formula	space group	system	theory	remark	result
AsP5	Cm	interstitial hydrogen atom (H_i), under the most favorable growth conditions for the defect	r²SCAN+rVV10 with HSE06 band edges	-	defect formation energy with EF halfway between the VBM and CBM 1.58 eV
O8P2SnSr	C2/c	antimony-on-tin substitution (Sb_Sn)	DD-RSH-CAM	-	transition level (+/−) above Ev 5.71 eV; transition level (+/−) below Ec 2.68 eV
B2BeNa2O5	C2/c	nitrogen-on-oxygen substitution (N_O), Wyck. 4e, frac. coords [0, 0.43, 0.25]	r²SCAN with HSE06 band edges	-	zero-phonon line for electron capture in charge state 0 3.44 eV; Franck-Condon shift dFC for capture of an electron by a center of charge 0 1.66 eV; average phonon energy for electron capture in charge state 0 106 meV; S (Huang–Rhys, lower bound) for e⁻ capture at q = 0 15.7; classical activation energy for non-radiative electron capture by a centre of charge 0 0.48 eV; photoluminescence peak energy for radiative recombination of a conduction-band electron with the defect in charge state 0 1.78 eV
CaSc4Rh5	P4/mmm	(100) surface, ending in CaSc4 over 5 Rh	r²SCAN	-	E_vac − EF 3.2 eV
Cd3Mg2S4Te	I-4m2	vacant magnesium site (Vac_Mg)	DD-RSH-CAM	further charges may be stable	transition level (2+/0) above Ev 0.17 eV; transition level (2+/0) below Ec 2.14 eV; transition level (0/2−) above Ev 0.61 eV; transition level (0/2−) below Ec 1.70 eV
Ba8In8O19	Cm	(110) facet, Ba-terminated, with O and InO beneath, from the bulk band edges	HSE	-	valence band maximum below the vacuum level 3.9 eV
HK	Fm-3m	sodium-on-potassium substitution (Na_K), assuming phase equilibrium with the bulk decomposition products	r²SCAN with HSE06 band edges	further charges may be stable	E_f(q = +2, EF = E_VBM) -2.79 eV; E_f(q = 0, EF = E_VBM) 0.25 eV
Sr2Sn(OH)8	P21/c	(010) surface, ending in H over O, from the bulk band edges	HSE	-	valence band maximum below the vacuum level 6.8 eV
K2Co(CO3)2·4H2O	P21/c	(10-1) surface, ending in 2 H over half a plane of O4H4, O and KC, from the bulk band edges	HSE	-	valence band maximum below the vacuum level 5.8 eV
BaMg2Ti2O7	Imm2	(110) surface, ending in half a plane of O over Ba, from the bulk band edges	HSE	-	valence band maximum below the vacuum level 4.8 eV
KO2Tl	R-3m	barium-on-potassium substitution (Ba_K)	HSE	further charges may be stable	donor level (+/0) above Ev 2.05 eV; donor level (+/0) below Ec 0.03 eV
Y2MoO6	P42/mnm	(110) surface, ending in O over 2 O	r²SCAN	-	shift of the outer O atoms toward the vacuum, relative to the slab midplane -0.02 Å
Ir2Ni	Immm	(001) facet, terminated by half a plane of Ni, with Ir beneath	r²SCAN	-	specific surface energy 2.8 J m⁻²
zincblende GeSi	F-43m	magnesium-on-silicon substitution (Mg_Si)	r²SCAN with HSE06 band edges	-	unpaired electron number in the q = -1 state 1; unpaired electron number in the q = -2 state 0.00
Cd2Se3Zn	Imm2	(010) facet, CdSe-terminated, with ZnSe beneath	r²SCAN+rVV10	-	shift of the outer Se atoms toward the vacuum, relative to the slab midplane 0.20 Å; shift of the outer Cd atoms toward the vacuum, relative to the slab midplane -0.54 Å
FOY	Pnma	(101) facet, Y-terminated, with F beneath	r²SCAN	-	specific surface energy 1.0 J m⁻²
4H-SiC	P63mc	Mg on Si's site next to Mg on Si's site	r²SCAN	Mg_Si–Mg_Si(-4) may not be converged; Mg_Si–Mg_Si can rearrange into a lower defect	association energy (energy released on pairing) for Mg_Si^2- + Mg_Si^2- -> (Mg_Si-Mg_Si)^4- -1.95 eV
ZnGa2GeN4	I-42m	N vacancy	DD-RSH-CAM	further charges may be stable	transition level (3+/+) above Ev 0.69 eV; transition level (3+/+) below Ec 2.75 eV; donor level (+/0) above Ev 3.17 eV; donor level (+/0) below Ec 0.26 eV
BaMg2P2	P-3m1	oxygen-on-phosphorus substitution (O_P)	HSE	-	donor level (+/0) above Ev 1.76 eV; donor level (+/0) below Ec 0.03 eV
BiOS	I4/mmm	(103) surface, ending in O over S	r²SCAN+rVV10	-	specific surface energy 0.7 J m⁻²
B0.933V0.067N	P63/mmc	random mixed crystal	r²SCAN+rVV10	-	E_form -1.3 eV/atom
tetragonal OSn	-	interstitial hydrogen atom (H_i)	HSE	at or just beyond a band edge in HSE06	transition level (+/−) above Ev 0.71 eV; transition level (+/−) below Ec -0.10 eV
Cu2MgS2Se2Si	Fmm2	aluminum-on-silicon substitution (Al_Si), under the most favorable growth conditions for the defect	r²SCAN with HSE06 band edges	-	E_f(q = 0, EF = E_VBM) 1.03 eV; E_f(q = -1, EF = E_VBM) 1.17 eV
Mg3O6W	R-3	nitrogen-on-oxygen substitution (N_O), Wyckoff position 18f (0.02, 0.19, 0.89)	r²SCAN with HSE06 band edges	further charges may be stable	unpaired electron number in the q = +3 state 0.00; unpaired electron number in the q = +2 state 1; unpaired electron number in the q = +1 state 0.00; unpaired electron number in the q = -1 state 0.00